Simulation summary

According to DFT-r2SCAN, a neutral aluminum self-interstitial in ZnAl6SiN8 (Pm, no. 6) (32-atom supercell) has a total spin moment per cell of 1 Bohr magnetons and a largest on-site spin moment of 0.048 Bohr magnetons.
At the DFT-PBE level, a neutral As-on-Al antisite in Ga5AlAs6 (R3) (48-atom cell) (remark: doubtful) shows a total spin moment per cell of 0.246 Bohr magnetons and a largest on-site spin moment of 0.020 Bohr magnetons.
At the DFT-PBE level, a neutral N vacancy (site 1 of 2) in β-Si3N4 (P63/m) (42-atom cell) shows a total spin moment per cell of 0.999 Bohr magnetons and a largest on-site spin moment of 0.104 Bohr magnetons.
According to PBEsol+U, a neutral H interstitial in K2NiF4 (Fmmm) (28-atom cell) has a total spin moment per cell of 1 Bohr magnetons and a largest on-site spin moment of 1.837 Bohr magnetons.